Al8In (No. 139), (100)-oriented surface, slab thickness = 8.8 Å | MS1 | electron work function 3.75 eV
ordered Mg0.125Cd0.5Hg0.375S (No. 156) | DFT-r2SCAN | a 4.159 Å | unit-cell parameter c 27.03 Å
ordered NiSe1.5S0.5 (No. 12) | HSE06+D3(BJ) (remark: doubtful: it includes the strain energy of another functional's geometry) | enthalpy of formation -0.36 eV/atom
Sc2Ge2Te5 (R3m), Sb substituting for Te (site 4 of 5), 1 in 20 | r²SCAN+rVV10 | a 4.088 Å | unit-cell parameter c 54.07 Å | mean dopant–neighbour distance over the 3 closest atoms 2.782 Å | lattice volume change on a per-atom basis -0.106 %
BaTa5O8 (P4/m), neutral Ta vacancy (4-fold site), 28-atom cell, from the pure elements | DFT-HSE06 (remark: doubtful: it includes the strain energy of another functional's geometry) | formation enthalpy 4.66 eV
MgMnPd6 (I4mm), (100) surface, 9.7 Å film | DFT-PBEsol | nearest-neighbor distance averaged over all atoms 2.687 Å | film thickness measured between the outermost atomic centers 7.825 Å | closest atom–atom distance 2.639 Å
SnAg4Se5 (No. 87), (001)-oriented surface, slab thickness = 10.9 Å | DFT-r2SCAN | theoretical band gap 0.00 eV
AuK3Br2 (No. 71) | MACE-MPA-0 (machine-learned potential) | volume 37.8 A^3/atom
FeCu3Sb4Te4 (Pm) | HISS (remark: not the ground state) | volume 28.8 A^3/atom
Cu2NiMo (No. 99) | PET-OMat-S (machine-learned potential) | c44 110.9 GPa | ν_VRH 0.323 | longitudinal acoustic velocity (polycrystalline average) 5.392 km s⁻¹ | polycrystalline shear wave velocity 2.759 km s⁻¹ | elastic Debye temperature θD 396.1 K
Ba2CuZn (Amm2), (110) surface, 9.8 Å film | DFT (LDA) (remark: doubtful: it includes the strain energy of another functional's geometry) | surface energy 0.81 J m-2
Rh3Co2RuMoTa (No. 6) | DFT-HSE06 | theoretical band gap 0.00 eV
ordered Ge0.5Si0.5O2 (No. 7), (010)-oriented surface, slab thickness = 21.2 Å | HSE06@PBE | theoretical band gap 4.94 eV
Te (No. 221), (311)-oriented surface, slab thickness = 9.5 Å | DFT (LDA) (remark: doubtful) | electronic DOS in a window of about ±0.2 eV centered on the Fermi energy 0.450 states/eV per atom
CdRbSbBr3Cl3 (No. 1) | DFT-r2SCAN | mean Br–neighbor distance (2 nearest neighbors) 2.803 Å
NbZr4CN4 (No. 166), neutral missing Zr atom (next to 6 N), supercell size: 30 atoms, reference: pure elements | DFT-PBEsol (remark: doubtful: it relaxed to a cell whose proportions differ from the given one's by over 8%) | formation enthalpy 3.47 eV